We ran r2SCAN with HSE06 band edges on a substitutional Zr impurity (Zr_Si) in Si (atoms exchanged with reservoirs of the pure elements) (remark: not checked against measurements) and found that its defect formation energy E^f for a mid-gap Fermi level is 1.95 eV and its ground-state defect charge for E_F − E_V = E_g/2 is 0.00 e. We ran r2SCAN+rVV10 with HSE06 band edges on O incorporated on the P sublattice (O_P) in InP (atoms exchanged with reservoirs of the pure elements) (remark: not checked against measurements) and found that its defect formation energy E^f for a mid-gap Fermi level is -0.84 eV and its ground-state defect charge for E_F − E_V = E_g/2 is 1 e. We ran HSE06 on Sn incorporated on the Sb sublattice (Sn_Sb) in AlSb (atoms exchanged with reservoirs of the pure elements) (remark: a lower state may be missing; not checked against measurements) and found that its defect formation energy E^f for a mid-gap Fermi level is 0.98 eV, its ground-state defect charge for E_F − E_V = E_g/2 is -1 e, its formation energy at the VBM for charge state 0 is 1.64 eV and its formation energy at the VBM for charge state -1 is 1.86 eV. We ran r2SCAN+rVV10 with HSE06 band edges on the F interstitial (Fᵢ) in alpha-OSn (atoms exchanged with reservoirs of the pure elements) (remark: an unsure finite-size correction; a lower state may be missing; not checked against measurements) and found that its defect formation energy E^f for a mid-gap Fermi level is -2.55 eV and its ground-state defect charge for E_F − E_V = E_g/2 is 1 e. We ran rev-vdW-DF2 with HSE06 band edges on Hf incorporated on the Ti sublattice (Hf_Ti) in tetragonal perovskite BaO₃Ti (atoms exchanged with reservoirs of the pure elements) (remark: the perfect host is probably unstable at 0 K; not checked against measurements) and found that its defect formation energy E^f for a mid-gap Fermi level is -0.84 eV and its ground-state defect charge for E_F − E_V = E_g/2 is 0.00 e. When Cr incorporated on the Al sublattice (Cr_Al) in Al₇N₈Sc [Cm, monoclinic] (ordered compound, not a random alloy, Wyckoff site 2a, 4 × N at d_avg = 1.91 Å, Δμ_i = 0 for every element i (relative to the pure element)) is calculated with rev-vdW-DF2 with HSE06 band edges (remark: not checked against measurements), the defect formation energy E^f for a mid-gap Fermi level is 3.01 eV and the ground-state defect charge for E_F − E_V = E_g/2 is 1 e. When the Ar interstitial (Arᵢ) in alpha-GeTe (atoms exchanged with reservoirs of the pure elements) is calculated with HSE06 (remark: a lower state may be missing; the guest may have taken a host atom's site; not checked against measurements), the defect formation energy E^f for a mid-gap Fermi level is 3.03 eV, the ground-state defect charge for E_F − E_V = E_g/2 is 0.00 e, the formation energy at the VBM for charge state 0 is 3.03 eV and the formation energy at the VBM for charge state -2 is 4.01 eV. We ran r2SCAN+rVV10 with HSE06 band edges on Cl incorporated on the S sublattice (Cl_S) in 3R-MoS₂ [R3m, rhombohedral] (substitutional 3a site bonded to 3 Mo, mean bond length at the site 2.40 Å, atoms exchanged with the pure elemental phases) (remark: not checked against measurements) and found that its defect formation energy E^f for a mid-gap Fermi level is 0.78 eV and its ground-state defect charge for E_F − E_V = E_g/2 is 1 e.